compound & space group & system & method & result & expt. \\
\hline
Hg2Zn3S3Te2 & R3m & - & HSE06 & ΔH$_f$ -0.52 eV per atom & - \\
Mn2S3 & R-3c & - & v2-sregTM & net magnetic moment μ 0.00 Bohr magnetons per atom & - \\
trigonal In$_4$Al$_2$P$_5$As & P3m1 & biaxially strained by +1.6% in the (0001) plane, cell otherwise fixed & HSEsol & calculated VBM–CBM gap 1.36 eV & - \\
tetragonal Sc$_2$MoO$_6$ & I$\bar{4}$2m & - & WC & softest optical mode frequency at q = 0 (negative if unstable) 99.90 1/cm & - \\
triclinic C$_{22}$H$_{12}$O$_4$ & P$\bar{1}$ & - & r2SCAN+rVV10 & ΔH$_f$ -0.13 eV per atom & - \\
tetragonal GeSe$_2$ (germanium(IV) selenide) & P4$_1$2$_1$2 & +3% shear, axes [100] and [001] & HSE06 & E$_{onset}$ (α = 10 μm⁻¹) 2.712 eV; R at 589 nm 25.04 %; n at 589 nm 3.003; extinction coefficient k at 589 nm 0.000; n at 193 nm 1.983; extinction coefficient k at 193 nm 1.787 & unstrained GeSe2 (phase not stated): refractive index 2.83 (at 589 nm, middle principal value) \\
tetragonal FeRhAu & P4/nmm & - & LDA & net magnetic moment μ 0.92 Bohr magnetons per atom & - \\
monoclinic Al$_2$Ti$_2$O$_7$ & C2/c & - & mBEEF & CBM effective mass 2.86 m_e & - \\
hexagonal Rb$_2$NaBi & P6$_3$/mmc & keeping the K$_2$NaBi lattice & r2SCAN & K$_0$ 19 GPa & - \\
LiSmPd2P2 & P-3m1 & -1.2% uniaxial strain along [1-100] & PBEsol & cell volume per atom 15.9 Å³ per atom & - \\
AgZn2AlTe4 & I-42m & - & PBEsol & VRH shear modulus G 20.77 GPa; Hill-averaged Young's modulus 54.74 GPa; elastic constant C$_{11}$ 68.12 GPa; elastic constant C$_{12}$ 40.68 GPa; elastic constant C$_{13}$ 41.62 GPa & - \\
Hf$_4$ZrSe$_{10}$ & - & two-dimensional structure, +3% equibiaxial in-plane strain & optPBE-vdW & electron affinity (EA) 5.05 eV & - \\